Simulation summary

Q: What does DFT (r2SCAN) give for gallium antimonide (GaSb) (F4̄3m, cubic) ([100] compression with full transverse and shear relaxation)?
A: The strain energy at 0.8% compressive strain is 0.4 meV atom⁻¹, the strain energy at 2% compressive strain is 2.3 meV atom⁻¹, the strain energy at 4% compressive strain is 9.0 meV atom⁻¹, the strain energy at 6% compressive strain is 19.9 meV atom⁻¹, the strain energy at 8% compressive strain is 34.7 meV atom⁻¹ and the strain energy at 10% compressive strain is 52.9 meV atom⁻¹.

Task: estimate the DFT (r2SCAN) result for germanium telluride (GeTe) (R3m, rhombohedral) (polar rhombohedral structure, in biaxial tension in (10-10), equal strains in the plane, free along its normal).
Answer: stored elastic energy when biaxially strained by 0.8% 0.7 meV atom⁻¹, stored elastic energy when biaxially strained by 2% 4.0 meV atom⁻¹ and stored elastic energy when biaxially strained by 4% 14.7 meV atom⁻¹

Q: What does DFT (r2SCAN) give for zinc selenide (ZnSe) (F4̄3m, cubic) (stretched along [111], otherwise unconstrained)?
A: The stored elastic energy at 1% elongation is 0.8 meV atom⁻¹, the stored elastic energy at 2.5% elongation is 4.7 meV atom⁻¹, the stored elastic energy at 5% elongation is 18.0 meV atom⁻¹, the stored elastic energy at 7.5% elongation is 39.3 meV atom⁻¹, the stored elastic energy at 10% elongation is 67.5 meV atom⁻¹ and the stored elastic energy at 12.5% elongation is 100.5 meV atom⁻¹.

Task: estimate the DFT (r2SCAN) result for an ordered alloy with Ni substituting for 1 of 16 Ru atoms in ruthenium (Ru) (P6₃/mmc, hexagonal) (electrically neutral P6̄m2 cell of Ru₁₅Ni, tensile test along [0001], fully relaxed apart from the imposed strain) (remark: run without spin, though a magnetic state lies lower at the highest stress).
Answer: stored elastic energy at 1% elongation 2.2 meV atom⁻¹, stored elastic energy at 2.5% elongation 13.6 meV atom⁻¹, stored elastic energy at 5% elongation 51.9 meV atom⁻¹, stored elastic energy at 7.5% elongation 110.6 meV atom⁻¹, stored elastic energy at 8.8% elongation 145.7 meV atom⁻¹ and stored elastic energy at 10% elongation 182.8 meV atom⁻¹

Q: What does DFT (r2SCAN) give for an ordered alloy with Si substituting for 1 of 8 In atoms in indium phosphide (InP) (F4̄3m, cubic) (cell formula In₇SiP₈, SG F4̄3m, charge 0, shear plane (111), shear direction [112̄], other σ_ij = 0)?
A: The elastic strain energy per atom at a shear strain of 38.5% is 142.1 meV atom⁻¹ and the elastic strain energy per atom at a shear strain of 39.4% is 147.3 meV atom⁻¹.

Task: estimate the DFT (r2SCAN) result for cadmium telluride (CdTe) (F4̄3m, cubic) (shear plane (110), shear direction [11̄0], remaining stresses zero).
Answer: elastic strain energy per atom at a shear strain of 42% 136.3 meV atom⁻¹ and elastic strain energy per atom at a shear strain of 45.5% 159.4 meV atom⁻¹

Q: What does DFT (r2SCAN) give for an ordered alloy with Mo substituting for 1 of 8 Ti atoms in titanium nitride (TiN) (Fm3̄m, cubic) (neutral Ti7MoN8 cell of symmetry Fm-3m, in tension along [100], other stresses relaxed)?
A: The stored elastic energy at 1% elongation is 1.7 meV atom⁻¹, the stored elastic energy at 2.5% elongation is 9.9 meV atom⁻¹, the stored elastic energy at 5% elongation is 35.6 meV atom⁻¹, the stored elastic energy at 7.5% elongation is 72.7 meV atom⁻¹, the stored elastic energy at 10% elongation is 116.9 meV atom⁻¹ and the stored elastic energy at 12.5% elongation is 164.8 meV atom⁻¹.

Task: estimate the DFT (r2SCAN) result for titanium disilicide (TiSi₂) (Cmcm, orthorhombic) (C49-type, a < c < b, sheared along [100] on (010), with the other five stress components relaxed) (remark: past the first instability in r2SCAN).
Answer: elastic strain energy per atom at a shear strain of 21% 193.6 meV atom⁻¹, elastic strain energy per atom at a shear strain of 22.8% 219.1 meV atom⁻¹ and elastic strain energy per atom at a shear strain of 24.5% 242.4 meV atom⁻¹

Task: estimate the DFT (r2SCAN) result for Cu₃Sn (Pmmn, orthorhombic) (D0a, b < c < a, (010)[001] shear, other stress components relaxed).
Answer: elastic strain energy per atom at a shear strain of 1.4% 0.5 meV atom⁻¹, elastic strain energy per atom at a shear strain of 3.5% 3.0 meV atom⁻¹, elastic strain energy per atom at a shear strain of 7% 11.4 meV atom⁻¹, elastic strain energy per atom at a shear strain of 8.8% 17.2 meV atom⁻¹, elastic strain energy per atom at a shear strain of 10.5% 24.1 meV atom⁻¹ and elastic strain energy per atom at a shear strain of 12.2% 31.4 meV atom⁻¹

Task: estimate the DFT (r2SCAN) result for gallium oxide (Ga₂O₃) (R3̄c, rhombohedral) (α-Al2O3 structure type, tensile axis ∥ [101̄0], other σ_ij = 0).
Answer: stored elastic energy at 12.5% elongation 88.1 meV atom⁻¹

Task: estimate the DFT (r2SCAN) result for purple plague (AuAl₂) (Fm3̄m, cubic) (cubic fluorite, shear plane (111), shear direction [112̄], all other σ_ij = 0) (remark: past the first instability in r2SCAN).
Answer: elastic strain energy per atom at a shear strain of 21% 111.1 meV atom⁻¹, elastic strain energy per atom at a shear strain of 24.5% 149.0 meV atom⁻¹, elastic strain energy per atom at a shear strain of 28% 187.8 meV atom⁻¹ and elastic strain energy per atom at a shear strain of 31.5% 223.9 meV atom⁻¹

Task: estimate the DFT (r2SCAN) result for aluminum arsenide (AlAs) (F4̄3m, cubic) (under equibiaxial tensile strain in the (111) plane, relaxed along the normal).
Answer: stored elastic energy when biaxially strained by 24% 811.4 meV atom⁻¹ and stored elastic energy when biaxially strained by 26% 905.2 meV atom⁻¹